Calculated properties

compound & case & theory & remark & initial-state O 1s core-level shift (CLS) from the mean O binding energy in the defect-free film [eV] & initial-state oxygen 1s core-electron binding energy minus that of the same atom without the defect [eV] \\
\hline
amorphous ternary oxide containing indium and zinc in a mole ratio of 5 to 1 & O atom (bonded to 3 In and 1 Zn; 2.59 Å from the defect) at an O vacancy holding two H (charge 0; as two H on metals; the missing O was bonded to 2 In and 1 Zn; nearest metals Zn at 2.0 Å, In at 2.2 Å, In at 2.5 Å, Zn at 2.7 Å and In at 3.5 Å) & DFT-r2SCAN & not checked against measurements; a learned potential made the glass; includes a lasting rearrangement of the glass; with the core hole its sign may differ & 0.33 & 0.09 \\
amorphous multicomponent oxide with In, Ga and Zn cations in a mole ratio of 3:1:1 & O atom (bonded to 3 In and 1 Zn; 3.31 Å from the defect) at interstitial H (charge -1; as H on metal; nearest metals Ga at 1.8 Å, In at 1.9 Å, Zn at 3.0 Å, In at 3.4 Å and In at 3.4 Å) & DFT-r2SCAN & not checked against measurements; a learned potential made the glass; usually not the lowest form at this charge; without the cell's charged background, about 0.2 eV higher per unit of positive charge; with the core hole its sign may differ & -0.02 & 0.09 \\
amorphous InGaZnO4 (cooled at 3 K/ps) & O atom (bonded to 1 In, 1 Ga and 1 Zn; 2.51 Å from the defect) at an O vacancy holding two H (charge +2; as one H on metal and a hydroxyl; the missing O was bonded to 2 In and 2 Zn; nearest metals In at 2.1 Å, In at 2.1 Å, Zn at 2.2 Å, Zn at 2.5 Å and Ga at 3.4 Å) & DFT-r2SCAN & not checked against measurements; a learned potential made the glass; without the cell's charged background, about 0.2 eV higher per unit of positive charge; with the core hole its sign may differ & -0.05 & 0.24 \\
amorphous Ga-Zn oxide (Ga:Zn = 5:1) & O atom (bonded to 3 Ga; 3.62 Å from the defect) at an O vacancy (charge 0; the missing O was bonded to 1 Ga and 2 Zn; nearest metals Ga at 1.5 Å, Zn at 1.6 Å, Zn at 2.5 Å, Ga at 3.2 Å and Ga at 3.5 Å) & DFT-r2SCAN & not checked against measurements; a learned potential made the glass; with the core hole its sign may differ & -0.15 & -0.02 \\
amorphous ternary oxide containing gallium and zinc in a mole ratio of 1 to 1 & O atom (bonded to 1 Ga and 3 Zn; 3.34 Å from the defect) (the higher in shift of 2 such) at interstitial H (charge -1; as a hydroxyl; nearest metals Zn at 2.4 Å, Ga at 2.4 Å, Zn at 2.4 Å, Zn at 2.6 Å and Ga at 3.2 Å) & DFT-r2SCAN & not checked against measurements; a learned potential made the glass; metals trap two of the electrons; includes a lasting rearrangement of the glass; without the cell's charged background, about 0.2 eV higher per unit of positive charge; with the core hole its sign may differ & 0.36 & -0.18 \\
amorphous ternary oxide containing gallium and zinc in a mole ratio of 1 to 5 & O atom (bonded to 3 Zn; to 4 Zn without the defect; 3.50 Å from the defect) at an O vacancy (charge +2; the missing O was bonded to 1 Ga and 3 Zn; nearest metals Zn at 2.0 Å, Zn at 2.4 Å, Zn at 2.6 Å, Ga at 2.6 Å and Zn at 3.0 Å) & DFT-r2SCAN & not checked against measurements; a learned potential made the glass; without the cell's charged background, about 0.2 eV higher per unit of positive charge; with the core hole its sign may differ & -0.83 & -0.56 \\
amorphous multicomponent oxide with In, Ga and Zn cations in a mole ratio of 5:1:3 & O atom (bonded to 1 In, 1 Ga and 1 Zn; 2.66 Å from the defect) at interstitial H (charge -1; as H on metal; nearest metals Zn at 1.7 Å, In at 1.9 Å, Zn at 2.5 Å, Ga at 2.9 Å and In at 3.2 Å) & DFT-r2SCAN & not checked against measurements; a learned potential made the glass; usually not the lowest form at this charge; without the cell's charged background, about 0.2 eV higher per unit of positive charge; with the core hole its sign may differ & 0.25 & -0.09 \\
amorphous ternary oxide containing indium and gallium in a mole ratio of 3 to 1 & O atom (neighbours In at 2.03 Å (which has 4 O), In at 2.10 Å (6 O), In at 2.20 Å (5 O); 2.63 Å from the defect) at an O vacancy holding two H (charge 0; as two H on metals; the missing O was bonded to 3 In and 1 Ga; nearest metals Ga at 2.1 Å, In at 2.2 Å, In at 2.2 Å, In at 2.3 Å and In at 3.6 Å) & DFT-r2SCAN & not checked against measurements; a learned potential made the glass; with the core hole its sign may differ & -0.56 & -0.26 \\
amorphous ternary oxide containing indium and gallium in a mole ratio of 2 to 1 & O atom (bonded to 1 In and 2 Ga; 2.88 Å from the defect) at an O vacancy holding one H (charge +1; as H on metal; the missing O was bonded to 2 In and 2 Ga; nearest metals Ga at 1.8 Å, In at 2.2 Å, Ga at 2.3 Å, In at 2.4 Å and Ga at 3.4 Å) & DFT-r2SCAN & not checked against measurements; a learned potential made the glass; the structure isn't a minimum in HSE06; without the cell's charged background, about 0.2 eV higher per unit of positive charge; with the core hole its sign may differ & -0.24 & 0.12 \\
amorphous In-Zn oxide (In:Zn = 1:1) & O atom (bonded to 3 In and 1 Zn; to 2 In and 1 Zn without the defect; 3.24 Å from the defect) at an O vacancy (charge +2; the missing O was bonded to 2 In and 2 Zn; nearest metals In at 2.1 Å, In at 2.2 Å, Zn at 2.4 Å, Zn at 2.7 Å and Zn at 3.3 Å) & DFT-r2SCAN & not checked against measurements; a learned potential made the glass; without the cell's charged background, about 0.2 eV higher per unit of positive charge; with the core hole its sign may differ & 0.34 & 0.48 \\
amorphous multicomponent oxide with In, Ga and Zn cations in a mole ratio of 4:1:1 & O atom (bonded to 2 In and 1 Ga; 3.68 Å from the defect) at an O vacancy holding one H (charge -1; as H on metal; the missing O was bonded to 4 In; nearest metals In at 1.9 Å, In at 1.9 Å, In at 2.2 Å, In at 2.7 Å and In at 3.9 Å) & DFT-r2SCAN & not checked against measurements; a learned potential made the glass; it may ionize in a larger cell; metals trap two of the electrons, and in HSE06 such forms are almost never as stable as charge +1; without the cell's charged background, about 0.2 eV higher per unit of positive charge; with the core hole its sign may differ & -0.20 & -0.26 \\
amorphous In2O3 (a-In2O3) & O atom (bonded to 4 In; 2.91 Å from the defect) at interstitial H (charge -1; as a hydroxyl; nearest metals In at 2.5 Å, In at 2.6 Å, In at 2.7 Å, In at 2.8 Å and In at 2.9 Å) & DFT-r2SCAN & not checked against measurements; a learned potential made the glass; it may ionize in a larger cell; metals trap two of the electrons, and in HSE06 such forms are almost never as stable as charge +1; includes a lasting rearrangement of the glass; without the cell's charged background, about 0.2 eV higher per unit of positive charge; with the core hole its sign may differ & 0.26 & 0.12 \\
amorphous In-Zn oxide (In:Zn = 2:1) & O atom (bonded to 3 In and 1 Zn; 3.73 Å from the defect) at an O vacancy holding one H (charge +1; as H on metal; the missing O was bonded to 4 In; nearest metals In at 1.9 Å, In at 2.4 Å, In at 2.4 Å, In at 2.8 Å and Zn at 3.5 Å) & DFT-r2SCAN & not checked against measurements; a learned potential made the glass; without the cell's charged background, about 0.2 eV higher per unit of positive charge; with the core hole its sign may differ & 0.07 & -0.04 \\
amorphous Ga2O3 (a-Ga2O3) & O atom (bonded to 3 Ga; 3.15 Å from the defect) at an O vacancy holding one H (charge +1; as H on metal; the missing O was bonded to 3 Ga; nearest metals Ga at 1.9 Å, Ga at 2.2 Å, Ga at 2.2 Å, Ga at 3.2 Å and Ga at 3.4 Å) & DFT-r2SCAN & not checked against measurements; a learned potential made the glass; without the cell's charged background, about 0.2 eV higher per unit of positive charge; with the core hole its sign may differ & 0.06 & -0.20 \\
amorphous multicomponent oxide with In, Ga and Zn cations in a mole ratio of 2:3:1 & O atom (neighbours Ga at 1.83 Å (which has 3 O), Ga at 1.85 Å (4 O), Ga at 1.87 Å (5 O); 2.45 Å from the defect) at interstitial H (charge -1; as H on metal; nearest metals Ga at 1.6 Å, Ga at 2.3 Å, Ga at 2.5 Å, Ga at 2.7 Å and Ga at 3.0 Å) & DFT-r2SCAN & not checked against measurements; a learned potential made the glass; usually not the lowest form at this charge; without the cell's charged background, about 0.2 eV higher per unit of positive charge; with the core hole its sign may differ & -0.39 & -0.73 \\
amorphous ternary oxide containing indium and gallium in a mole ratio of 1 to 2 & O atom (bonded to 2 In and 1 Ga; 3.73 Å from the defect) at an O vacancy holding one H (charge -1; as H on metal; the missing O was bonded to 3 In and 1 Ga; nearest metals Ga at 1.8 Å, In at 2.2 Å, In at 2.4 Å, In at 2.7 Å and Ga at 2.8 Å) & DFT-r2SCAN & not checked against measurements; a learned potential made the glass; metals trap two of the electrons, and in HSE06 such forms are almost never as stable as charge +1; includes a lasting rearrangement of the glass; without the cell's charged background, about 0.2 eV higher per unit of positive charge; with the core hole its sign may differ & -0.68 & 0.05 \\